Simulation summary

When Cd$_{2}$HgS$_{2}$Te [P3m1, trigonal] is calculated with r²SCAN+D3(BJ)+SOC, the volume is 28.0 Å³ per atom. We ran SevenNet-0 (machine-learned potential) on Cu$_{2}$NiSr [R$\bar{3}$m, rhombohedral] and found that its bulk modulus is 60 GPa. We ran LAK on C$_{4}$Mo$_{2}$SiTi [P3m1, trigonal] and found that its formation energy is 0.07 eV per atom. We ran PET-OMat-S (machine-learned potential) on Ga$_{2}$LaY [P4/mmm, tetragonal] and found that its volume is 24.8 Å³ per atom. We ran r2SCAN on Ta5Ni2 [I4/mmm] (on the lattice of Ta5Pd2) and found that its lowest optical phonon at the zone centre (negative if imaginary) is 56.11 cm⁻¹. We ran PBEsol on AsPSr$_{3}$ [Pmmn, orthorhombic] (remark: doubtful) and found that its mean electronic relative permittivity is 8.695 and its long-wavelength refractive index (mean over directions) is 2.949. When Ca2SF2 [I4/mmm] is calculated with LDA, the computed band gap is 3.01 eV. We ran r²SCAN+rVV10 on Bi$_{2}$Ge$_{3}$Se$_{2}$Te$_{4}$ [R3m, rhombohedral] and found that its lowest optical phonon at the zone centre (negative if imaginary) is 26.97 cm⁻¹. When HgMn$_{4}$S$_{2}$Te$_{3}$ [R3m, rhombohedral] (in the unit cell of HgZn$_{4}$S$_{2}$Te$_{3}$) is calculated with PBEsol+DMFT, the largest lasting moment of a d shell in the paramagnet is 4.791 μB and the largest instantaneous moment of a d shell is 4.813 μB. We ran LDA on orthorhombic InO$_{3}$Y and found that its formation energy is -2.83 eV per atom. When AlCuNb$_{2}$ [I4/mmm, tetragonal] is calculated with MS-B86bl, the volume is 15.7 Å³ per atom. When BFSe [R3m, rhombohedral] is calculated with rev-vdW-DF2, the bulk modulus is 34 GPa. When Al$_{2}$Ga$_{2}$N$_{3}$P [P3m1, trigonal] (-0.8% biaxial strain parallel to (0001)) is calculated with r2SCAN, the lattice constant a is 3.271 Å, the lattice constant c is 10.90 Å, the density is 4.381 g/cm³, the mean distance to the nearest neighbour is 1.960 Å, the shortest distance from Ga to its first shell of neighbours is 1.963 Å and the longest distance from Ga to its first shell of neighbours is 2.194 Å. We ran PBEsol on CaCdN$_{4}$Si$_{2}$ [I$\bar{4}$, tetragonal] (remark: without LO-TO splitting) and found that its highest zone-center phonon is 905 cm⁻¹. When AuHfPd$_{2}$ [I4/mmm, tetragonal] is calculated with PBEsol, the volume is 16.1 Å³ per atom. We ran TM on Mg2SnGeO6 [R3] (remark: doubtful: the cell isn't fully relaxed) and found that its computed band gap is 3.28 eV. When RbFeF6 [R-3m] (on the lattice of RbRuF6) is calculated with MACE-MPA-0 (machine-learned potential), the lowest optical phonon at the zone centre (negative if imaginary) is 29.26 cm⁻¹. When TiIr [Pm-3m] is calculated with r2SCAN, the formation energy is -0.84 eV per atom. When NaScSeTe [R3m] is calculated with vdW-DF-C09, the volume is 25.2 Å³ per atom. We ran SevenNet-l3i5 (machine-learned potential) on CuMgNbNi [F$\bar{4}$3m, cubic] and found that its shear modulus (Hill average) is 42.47 GPa, its Young's modulus (Hill average) is 115.0 GPa, its elastic constant C11 is 172.0 GPa, its elastic constant C12 is 110.2 GPa, its elastic constant C44 is 52.54 GPa and its Poisson's ratio (Hill average) is 0.353. We ran r2SCAN on famatinite Cu3SbS4 [I-42m] (+2.4% biaxial strain in the (100) plane) and found that its lowest optical phonon at the zone centre (negative if imaginary) is 74.17 cm⁻¹. When BaPdZn3 [I4mm] is calculated with r2SCAN, the formation energy is -0.36 eV per atom. When BaCdSn [Imm2, orthorhombic] is calculated with r2SCAN, the density is 6.349 g/cm³, the mean distance to the nearest neighbour is 3.147 Å, the lattice constant a is 5.265 Å, the lattice constant b is 8.563 Å, the lattice constant c is 8.550 Å and the mean distance from the Cd site to its 3 nearest neighbours is 2.995 Å. When Bi$_{2}$Cs$_{2}$MgSr [P$\bar{4}$m2, tetragonal] is calculated with r2SCAN, the formation energy is -0.75 eV per atom.